With PBE+D3(BJ), we obtain for monoclinic Ga₃Se₂S [Cm] a harmonic average of the effective mass of holes over crystal directions of 0.275 m0.

With DFT-r2SCAN, we obtain for orthorhombic CaPbO₂ [Pmma] a harmonic average of the effective mass of holes over crystal directions of 0.356 m0.

With DFT-PBEsol, we obtain for orthorhombic ordered PbZr₀.₅Ti₀.₅O₃ [Amm2] a harmonic average of the effective mass of holes over crystal directions of 0.538 m0.

Calculations on trigonal WMo₂S₆ [P3m1] (uniaxially strained by +1% along [11-20]) with GFN1-xTB (tight binding) (remark: doubtful: it relaxed to a cell whose proportions differ from the given one's by over 8%) yield a harmonic average of the effective mass of holes over crystal directions of 0.756 m0, a strain energy of 0.838 meV atom⁻¹ and a uniaxial stress (+ tensile, − compressive) of 1.518 GPa.

Calculations on monoclinic Mg₃Al₂N₄ [C2/c] with DFT-PBE (remark: doubtful) yield a harmonic average of the effective mass of holes over crystal directions of 0.740 m0.

Calculations on a 2D form of InSe (indium monoselenide) (uniaxially strained by +4% along a shortest lattice vector, transverse dimensions unchanged) with rSCAN yield a harmonic average of the effective mass of holes over crystal directions of 0.638 m0.

When unstrained SiC (α, hexagonal, P63mc) is measured, the hole mass is 1 m_e. Calculations on 2H-SiC [P63mc] (+1.5% shear strain between [1-100] and [0001]) with BLYP yield a harmonic average of the effective mass of holes over crystal directions of 0.654 m0, a strain energy of 1.175 meV atom⁻¹ and a shear stress of 2.284 GPa.

With optB88-vdW, we obtain for Mo2S3Te [Imm2] (remark: doubtful: the gap is so narrow that the bands may be inverted) a harmonic average of the effective mass of holes over crystal directions of 2.267 m0.

Calculations on Al2PSb [P3m1] (-1.5% uniaxial strain along [11-20], other dimensions held) with DFT-PBEsol (remark: doubtful: the gap is so narrow that the bands may be inverted) yield a harmonic average of the effective mass of holes over crystal directions of 0.269 m0.

Calculations on monoclinic ordered Ta₀.₅Nb₀.₅VO₅ [Pm] with TPSS yield a harmonic average of the effective mass of holes over crystal directions of 2.047 m0.

Calculations on rhombohedral InGaZnO₄ (IGZO) [R3m] ((0001)-plane biaxial strain: +1.6%) with DFT-PBE (remark: doubtful) yield a harmonic average of the effective mass of holes over crystal directions of 0.998 m0.

Calculations on rhombohedral CuAlTi₂O₆ [R3] with rev-vdW-DF2 (remark: doubtful) yield a harmonic average of the effective mass of holes over crystal directions of 4.305 m0.

Calculations on SnSiO4 [Cmmm] (+2% biaxial strain in the (001) plane) with SCAN yield a harmonic average of the effective mass of holes over crystal directions of 1.438 m0.

With revPBE, we obtain for cubic Li₈Se₃O [Pm-3m] (cell parameters taken from Li₈S₃O) (remark: doubtful) a harmonic average of the effective mass of holes over crystal directions of 0.804 m0.

Calculations on cubic Li₃YBr₆ (lithium yttrium bromide) [Fm-3m] with DFT-r2SCAN (remark: doubtful) yield a harmonic average of the effective mass of holes over crystal directions of 1.222 m0.

Calculations on monoclinic MgPb₄Se₃Te₂ [Cm] with DFT-PBE yield a harmonic average of the effective mass of holes over crystal directions of 0.204 m0.

Calculations on BaSrTi2O6 [P4mm] (+3% biaxial strain in the (001) plane, other dimensions held) with rSCAN yield a harmonic average of the effective mass of holes over crystal directions of 1.249 m0, a strain energy of 26.54 meV atom⁻¹ and a ⟨σ_∥⟩ (tension positive) of 11.14 GPa.

With DFT-PBE, we obtain for InGaScAlS6 [Cm] (remark: doubtful) a harmonic average of the effective mass of holes over crystal directions of 1.157 m0.

With DFT-PBEsol, we obtain for YAlTaNbO8 [P2] (+2% uniaxial strain along [010]) a harmonic average of the effective mass of holes over crystal directions of 1.918 m0, a strain energy of 1.821 meV atom⁻¹ and a uniaxial stress (+ tensile, − compressive) of 2.628 GPa.

Calculations on Hf2SnGeO8 [Immm] (-2.4% biaxial strain in the (001) plane, other dimensions held) with r2SCAN+rVV10 yield a harmonic average of the effective mass of holes over crystal directions of 1.609 m0, a strain energy of 30.92 meV atom⁻¹ and a ⟨σ_∥⟩ (tension positive) of -18.44 GPa.

Calculations on rhombohedral ScInO₃ [R32] (under biaxial strain of +3% in the (0001) plane, other dimensions fixed) with mBJ yield a harmonic average of the effective mass of holes over crystal directions of 1.832 m0.

With SCAN, we obtain for MgSO4 [Cmcm] (-2.25% uniaxial strain along [010]) a harmonic average of the effective mass of holes over crystal directions of 2.051 m0.

With DFT-PBE, we obtain for rhombohedral ordered SnS₁.₇₅Se₀.₂₅ [R3m] (uniaxially strained by -2% along [0001]) (remark: doubtful) a harmonic average of the effective mass of holes over crystal directions of 0.811 m0.

With DFT-r2SCAN, we obtain for tetragonal LuSiGeNbO₈ [I-4m2] (cell parameters taken from LaSiGeNbO₈) a harmonic average of the effective mass of holes over crystal directions of 3.269 m0.